Simulation summary

[r2SCAN meta-GGA] SrPtIn6 (space group P4/mmm): SC transition temperature (mu star = 0.10) = 0.29 K, SC transition temperature (mu star = 0.16) = 0.00 K
[r2SCAN meta-GGA] PtSi2 (space group Pnnm): SC transition temperature (mu star = 0.10) = 0.90 K, SC transition temperature (mu star = 0.16) = 0.15 K
[r2SCAN meta-GGA] C15 NbCr2 (space group Fd-3m): SC transition temperature (mu star = 0.10) = 15 K, SC transition temperature (mu star = 0.16) = 10 K
[r2SCAN meta-GGA] BaNi2Al9 (space group P6/mmm): SC transition temperature (mu star = 0.10) = 0.99 K, SC transition temperature (mu star = 0.16) = 0.16 K
[PBEsol + spin-orbit coupling] BaPtGe (space group P213): SC transition temperature (mu star = 0.10) = 0.00 K, SC transition temperature (mu star = 0.16) = 0.00 K
[PBEsol + spin-orbit coupling] TaO (space group Pm-3m): SC transition temperature (mu star = 0.10) = 2.3 K, SC transition temperature (mu star = 0.16) = 0.66 K
[r2SCAN meta-GGA] Y3In5 (space group Cmcm): SC transition temperature (mu star = 0.10) = 0.30 K, SC transition temperature (mu star = 0.16) = 0.00 K
[r2SCAN meta-GGA] LaCoGe3 (space group I4mm): SC transition temperature (mu star = 0.10) = 0.00 K, SC transition temperature (mu star = 0.16) = 0.00 K
[r2SCAN meta-GGA] LaRhBN (space group P4/nmm): SC transition temperature (mu star = 0.10) = 0.00 K, SC transition temperature (mu star = 0.16) = 0.00 K
[r2SCAN meta-GGA] MgNi3Si6 (space group R-3m): SC transition temperature (mu star = 0.10) = 0.00 K, SC transition temperature (mu star = 0.16) = 0.00 K
[r2SCAN meta-GGA] Hf2Ga (space group I4/mcm): SC transition temperature (mu star = 0.10) = 2.4 K, SC transition temperature (mu star = 0.16) = 0.87 K
[PBEsol + spin-orbit coupling] TaFeP (space group Pnma): SC transition temperature (mu star = 0.10) = 0.00 K, SC transition temperature (mu star = 0.16) = 0.00 K
[r2SCAN meta-GGA] LaRhSi (space group P213): SC transition temperature (mu star = 0.10) = 0.00 K, SC transition temperature (mu star = 0.16) = 0.00 K
[r2SCAN meta-GGA] LuB2C2 (space group P4/mbm): SC transition temperature (mu star = 0.10) = 6.6 K, SC transition temperature (mu star = 0.16) = 2.6 K
[r2SCAN meta-GGA] Sc3MgO (space group Pm-3m): SC transition temperature (mu star = 0.10) = 0.00 K, SC transition temperature (mu star = 0.16) = 0.00 K
[r2SCAN meta-GGA] CoGe2 (space group Cmce): SC transition temperature (mu star = 0.10) = 0.00 K, SC transition temperature (mu star = 0.16) = 0.00 K